AlGa3P4 in #121
functional: GFN1-xTB (tight binding)
mean atomic volume: 22 Å^3/atom

BaS3Ta, (10-10)-oriented slab, roughly 12 Å in thickness, outermost S sites occupied by O
functional: PBE
work function Φ: 2.5 eV

Ge2SSe in #26, isolated sheet, number of layers: 3
functional: LDA (VWN)
remark: doubtful: it includes the strain energy of another functional's geometry
cleavage energy: 0.4 J m-2

NbReSi in #189, Si-site Ge (GeSi) (6-fold site), with 11.1% germanium
functional: r2SCAN
unit cell dimension a: 6.750 Å
cell parameter along the c axis: 3.435 Å
mean dopant-site bond length (CN = 6): 2.572 Å
ΔV/V (per-atom volumes): 1.352 %

GeSb2Se4 in R3m, neutral Se-on-Ge antisite, 28-atom cell
functional: rev-vdW-DF2
mean outward NN displacement Δr around the defect: 0.231 Å
maximum atomic displacement in the host lattice: 0.261 Å

AsPRu2 (010) surface in #26, thickness t = 6.5 Å
functional: PBE
surface energy: 1.9 J m-2

Nb2O5 in #55, Nb-site Sn (SnNb), 1 out of 8
functional: PBEsol
remark: doubtful: the cell isn't fully relaxed
net spin magnetic moment per cell: 1 μ_B
largest atomic spin magnetic moment: 0.225 μ_B

cubic GeTe in #225, neutral vacant Te site (VTe), 32 atoms/cell
functional: r2SCAN
remark: doubtful
electronic DOS in a window of about ±0.4 eV centered on the Fermi energy: 0.218 states/eV per atom

KO3Pd2 in #166, neutral vacant O site (VO), 24 atoms/cell
functional: vdW-DF-C09
calculated electronic gap between occupied and empty levels: 0.045 eV

As2CCa3V in #187, vanadium-site Ta (Ta_V), 1 out of 4
functional: r2SCAN
remark: doubtful: it includes the strain energy of another functional's geometry
substitution energy: -0.1 eV

ThCr2Si2-type As2BaRh2, As-site Al (AlAs), 1 out of 10
functional: PBEsol
substitution energy: 0.4 eV

GeSi3 in #156
functional: rSCAN
calculated widest gap in the density of states around E_F: 0.587 eV
calculated electronic gap between occupied and empty levels: 0.587 eV

Hf3Pd12Th in #164
functional: r2SCAN
crystal density: 12.89 g/cm3
mean nearest-neighbour (NN) spacing: 2.804 Å
unit cell dimension a: 5.684 Å
cell parameter along the c axis: 9.410 Å
mean interatomic distance between thorium and its 12 nearest neighbouring atoms: 2.895 Å
mean interatomic distance between hafnium and its 12 nearest neighbouring atoms: 2.851 Å

Bi2Sb4Se4Te5, isolated sheet
functional: rSCAN
remark: doubtful: it includes the strain energy of another functional's geometry
E_mix (reference: Bi2Sb4Te9 and Bi2Sb4Se9 sheets of the same type): 12.21 meV/atom

rock-salt HLi
functional: r2SCAN
remark: doubtful
unit cell dimension a: 3.988 Å
lab value: a = 4.09 Å (cF8)

GeSe2 (010) surface in #43, thickness t = 9.7 Å
functional: PBE0@PBE
E_vac − E_CBM: 3.7 eV

Ge2W in #139
functional: PBEsol
unit cell dimension a: 3.305 Å
cell parameter along the c axis: 8.204 Å
lab value: a = 3.32, c = 8.192 Å (MoSi2 type, Ge-rich limit of homogeneity range, quenched from 77 kbar synthesis, X-ray powder diffraction)

Ga3LaPd2 in #191, neutral Ga interstitial (Ga_i), 36 atoms/cell
functional: PBEsol
maximum atomic displacement in the host lattice: 1.174 Å

BiISe (010) surface in #62, thickness t = 4.2 Å
functional: PBE
calculated VBM–CBM gap: 2.0 eV
lab value: bulk BiISe (Pnma): optical gap = 1.32 eV (light polarised E perpendicular to c)

Cu3In2O6Sc (010) surface in #12, thickness t = 14.8 Å
functional: r²SCAN+D3(BJ)-ATM
calculated VBM–CBM gap: 0.8 eV

GeSi in #45, neutral Ge interstitial (Ge_i), 32 atoms/cell
functional: LDA
electronic DOS in a window of about ±0.4 eV centered on the Fermi energy: 0.257 states/eV per atom

Ga2In2P3Sb in #42
functional: SCAN
remark: doubtful: it includes the strain energy of another functional's geometry
energy of mixing ΔE_mix (reference states: InGaSb2 and InGaP2, both in space group P-4m2): 37.94 meV/atom

Bi2GeTe4 in #160
functional: r²SCAN+rVV10
calculated smallest valence-to-conduction band gap at the same k-point: 0.490 eV
lab value: Bi2GeTe4 (R-3m): band gap = 0.18 eV

Cl3P3Sb4 in #6
functional: vdW-DF-cx
electronic DOS in a window of about ±0.4 eV centered on the Fermi energy: 0.167 states/eV per atom